When the band of the scissor of NH2 bonded to Ru and Si (one mode per cell) at the reacting site after the step Ru(chd)(CO)3 → Ru(chd)(CO)2* + CO (chd = 1,3-cyclohexadiene) on β-Si3N4(0001) with 6.0 NH2 and 6.0 NH per nm² (1.5 nm² cell) is calculated with rev-vdW-DF2 (remark: not checked against measurements; the product may have lower forms), the IR band intensity per simulation cell (electric field along the surface normal) is 2.3 km/mol. When the Al-terminated Al3Ti(110) surface with one Al atom at 1.1 Å depth replaced by Pd is calculated with RPBE on rescaled rev-vdW-DF2 geometries (remark: the same calculation in rev-vdW-DF2 missed its lab check on pure metals), the Pd-for-Al substitution energy vs. solid palladium and aluminum is -0.18 eV and the solute segregation energy (zero at the corresponding site 4.0 Å deep, negative where this site is more stable) is -0.63 eV. When the Zr_Si-C_O complex in α-quartz silica (charge +1, spin 1/2, about C1 symmetry, nucleus: O with 2 Si at 1.60 to 1.62 Å, 2.88 Å from the atom with the most spin) is calculated with r2SCAN on HSE06 geometries (remark: a lower, rearranged state exists), the quadrupolar coupling constant χ of oxygen-17 is -4.87 MHz and the net spin within the atom's Voronoi cell is 0.022 electrons. We ran HISS on the V_O-W_Hf complex in monoclinic hafnium oxide (on O bonded to 3 Hf at 2.08 Å on average, magnetization 3 μB per cell at charge -1 and 2 μB per cell at charge -2) (remark: the spin is unsure; the host also self-traps holes; such values missed their lab check) and found that its PL FWHM (0 K, hole capture, initial charge -2) is 0.49 eV. We ran PBEsol ΔSCF on r2SCAN+rVV10 geometries on an O atom (bonded to 3 W of the surface) of reacted HCOOH (split into CH2O (on W) and O (on W)) on W(110) slab with a p(2×1) array of O adatoms in threefold-coordinated hollows (½ monolayer) (surface coverage 0.88 nm⁻²) (remark: not checked against measurements; other products may be lower) and found that its O 1s binding energy shift relative to O bonded to C in gas-phase HCOOH (work function of the adsorbate-free surface added) is -3.23 eV. We ran PBEsol on r2SCAN geometries on Sn dissolved in rhenium (Re) (space group P6_3/mmc) (remark: the same calculation in r2SCAN missed its lab check on differences between solutes) and found that its Q_vac (equilibrium, from the most stable site) is 4.95 eV. When the V_In-Li_Zn complex in IGZO (InGaZnO4) (space group P2/m) (cation-ordered structure, In site coordinated by 6 O, average distance 2.19 Å, total magnetic moment 1 μB for q = -1 and 2 μB for q = -2, metastable configuration for q = -1) is calculated with HSE06 (remark: may be a broken-symmetry spin state; one charge is never the lowest (negative U); the carrier's state changes on the way, so the curve is extrapolated; from an extrapolated curve; such barriers missed their lab check, and real ones can be far lower), the classical electron capture barrier at charge -1 from the configuration coordinate diagram is 0.16 eV and the Marcus activation energy for electron capture by the defect in charge state -1 is 0.32 eV. When the reaction MoH2Cp2* → MoH2(Cp)* + (Cp)* on Mo(110) precovered with 11.4 NH per nm² (1.75 nm² cell) is calculated with harmonic transition-state theory on r2SCAN+rVV10//rev-vdW-DF2 (remark: the same calculation in rev-vdW-DF2 missed its lab check on clean surfaces' barriers; it may split as it lands; may be too fast, as any rise to the separated fragments isn't counted), the log10 of the forward rate constant in s⁻¹ at 200 °C is -6.6, the log10 of the forward rate constant in s⁻¹ at 300 °C is -3.3 and the log10 of the forward rate constant in s⁻¹ at 400 °C is -0.9. When a Zn atom (bonded to 4 O; 3.22 Å from the defect) at an O vacancy (charge +2; the missing O was bonded to 2 In and 2 Zn; nearest metals Zn at 2.1 Å, Zn at 2.5 Å, In at 2.5 Å, Zn at 2.9 Å and In at 2.9 Å) in amorphous In-Zn oxide (In:Zn = 1:3) is calculated with r2SCAN (remark: not checked against measurements; a learned potential made the glass; includes a lasting rearrangement of the glass; without the cell's charged background, about 0.2 eV higher per unit of positive charge; with the core hole its sign may differ), the ΔEB(Zn 1s, initial state) with respect to the pristine-film Zn average is 0.15 eV and the Zn 1s BE shift (initial state only, same atom, defective minus pristine) is 0.32 eV. When the gas-phase dissociation ScEt3⁻ (rearranged) → ScEt2⁻ + C2H5 is calculated with ωB97M-V//ωB97X-D3(BJ) (remark: not checked against measurements), the ΔE_diss(0 K) is 2.44 eV. We ran r2SCAN ΔSCF on a Zn atom (neighbours O at 1.90, 1.92 and 1.92 Å; nearest metal Zn at 3.12 Å; 2.57 Å from the defect) at an O vacancy (charge +2; the missing O was bonded to 1 Ga and 3 Zn; nearest metals Zn at 2.0 Å, Zn at 2.4 Å, Zn at 2.6 Å, Ga at 2.6 Å and Zn at 3.0 Å) in amorphous Ga-Zn-O with Ga:Zn = 1:5 (remark: not checked against measurements; a learned potential made the glass; without the cell's charged background, about 0.2 eV higher per unit of positive charge) and found that its ΔBE(Zn 2p) relative to the Zn mean in the defect-free film is 0.74 eV. We ran HISS on the V_O-Cu_Zn complex in wurtzite zinc oxide (total spin moment of 1 μB in the +2 charge state and 0 μB in the +1 charge state) and found that its offset ΔQ of the potential energy curve minima for charge states +2 and +1 is 2.38 amu^½ Å and its peak atomic displacement for the +2/+1 charge-state pair is 0.22 Å. We ran r2SCAN+rVV10 on a cluster of 4 Zn atoms on the clean β-Mo2N(001) surface (most favorable adsorption geometry found, cluster unreacted with the surface) (remark: this method missed its lab check; a much lower form may have been missed; the slab's magnetism may be an artefact; the heaped form may be barely stable, or a saddle) and found that its energy per atom to break the cluster up completely into isolated adatoms on the surface is 0.11 eV, its reaction energy for cluster(N) → cluster(N−1) + isolated adatom, all adsorbed is 0.40 eV, its energy per metal atom referenced to the bulk phase of the metal is -0.22 eV, its E_bind per atom, free-atom reference (positive = stable) is 1.91 eV and its dissociation energy into adsorbed 2-atom and 2-atom clusters is 1.22 eV. When the reaction Rh(CH2CHCH2)3* + H* → Rh(CH2CHCH2)2* + CH3CHCH2* on Rh(111) precovered with 5.1 H per nm² (surface cell area 1.57 nm²) is calculated with RPBE//rev-vdW-DF2 (remark: a lower path, on which other bonds change too, may exist; the path may rise further; only an estimate, as no saddle converged), the barrier height from the separately adsorbed reactants is 0.53 eV. When V_O with NH added near the interface between amorphous SiO2 and monolayer MoS2 (1.8 Å into the a-SiO2 from interface 1) is calculated with r2SCAN+rVV10 (remark: one site in one model; not checked against measurements), the NH binding energy (positive = bound) vs. the free radical, charge state 0 before and after is 6.97 eV, the binding energy (positive if bound) relative to a free NH radical (Fermi level at mid-gap of monolayer MoS2) is 6.97 eV and the binding energy (positive if bound) relative to a free NH radical (Fermi level at the CBM of monolayer MoS2) is 6.97 eV. We ran rev-vdW-DF2 on the reaction SiClN(C(CH3)(NCH3))(CH3)* → SiN(C(CH3)(NCH3))(CH3)* + Cl* on Ni/Si-terminated NiSi(010) (axes b < a < c) (remark: not checked against measurements) and found that its ΔEr (each adsorbed species calculated separately) is -0.12 eV. We ran B2GP-PLYP-D3(BJ)//ωB97X-D3(BJ) on the gas-phase dissociative ionization e⁻ + PtCpMe3 → PtCpMe2⁺ + CH3 + 2 e⁻ (remark: not checked against measurements) and found that its reaction threshold energy from thermochemistry at 0 K is 9.12 eV. We ran PBEsol on r2SCAN+rVV10 geometries on a suspended 6-cation-layer-thick TiO2 membrane cut parallel to the (101) plane of anatase (I41/amd) (2×1 cell with bare faces: 1 Si substituted for Ti, 39 Å² cell, dopant layer = 2nd cation layer from the surface) (remark: the same calculation in r2SCAN+rVV10 missed its lab check) and found that its seg. energy vs. mid-slab position (negative = favourable) is -0.070 eV per Si. When V_O near the a-Al2O3/a-SiO2 interface (1.2 Å into the a-Al2O3 from interface 2) is calculated with HSE06 (remark: one site in one model; the glass itself may hold the carrier; this method missed its lab check), the -1/-2 CTL referenced to the VBM of amorphous Al2O3 is 5.35 eV. We ran DD-PBE0 on HSE06 geometries on the point defect Ta_Si in 4H-silicon carbide (4H polytype, charge 0, spin 1/2, on the quasi-cubic site of Si, about C1 symmetry, nucleus: Si with 4 C at 1.85 to 1.89 Å, 3.15 Å from the atom with the most spin, mean of 2 alike) (remark: not fully relaxed) and found that its net spin within the atom's Voronoi cell is 0.018 electrons. We ran rev-vdW-DF2 on MoF5 on Si-terminated Mo3Si(110) with 8.9 preadsorbed Si atoms per nm² (surface cell area 1.35 nm²) (remark: this method missed its lab check on clean surfaces; an adsorbed state may be short-lived) and found that its E_ads − E_ads(clean surface), positive if weaker is 1.01 eV. We ran ωB97M-V/SMD//B3LYP-D4 on Si–O bond breaking by HF2⁻ in aqueous solution for Si(CH2OH)(OH)2–OSiH3, a cluster model of a low-k dielectric film or silane monolayer (3 additional explicit water molecules, 1 M etchant, associative mechanism) (remark: this method missed its lab check) and found that its electronic energy of the reactant complex relative to the isolated reactants is -61.1 kJ mol⁻¹, its TS1 electronic energy relative to the free reactants (Si-F bond forms) is -38.8 kJ mol⁻¹, its electronic energy of the adduct intermediate relative to the separated reactants is -52.7 kJ mol⁻¹, its ΔE(TS2, Si–O cleavage + H transfer) vs. separated reactants is -26.3 kJ mol⁻¹ and its electronic energy of the exit-channel complex relative to the separated-reactant asymptote is -56.3 kJ mol⁻¹. We ran r2SCAN ΔSCF on r2SCAN+rVV10 geometries on a C atom (bonded to 3 H and C; one of 4 alike) of intact adsorbed Hf(NEtMe)4 on bare TiN(100) surface (surface coverage 0.56 nm⁻²) (remark: not checked against measurements; the hole is probably overscreened in this small cell; a charge-transfer final state, so the main line may lie higher) and found that its core-level C 1s binding-energy shift (relative to C bonded to 3 H and C in gaseous Hf(NEtMe)4, after adding the adsorbate-free surface's work function) is -1.04 eV and its final-state (screening) part of the C 1s shift (relative to C bonded to 3 H and C in gaseous Hf(NEtMe)4, after adding the adsorbate-free surface's work function) is -1.50 eV. We ran r2SCAN+rVV10 on the band of the O-H stretch of weakly hydrogen-bonded OH bonded to two Al (one mode per cell) at the reacting site after the step O-SiMe3* + TiCl4 → O-TiCl3* + SiMe3Cl (earlier: SiMe3(NMe2) binds at O-H and loses NMe2 as HNMe2) on hydroxylated α-Al2O3(0001), with 15.3 bridging OH per nm² (1.4 nm² cell) (remark: such values missed their lab check in r2SCAN+rVV10; the product may have lower forms) and found that its harmonic normal-mode frequency is 3684 1/cm and its harmonic frequency ω of the deuterated analog (D for H) is 2681 1/cm.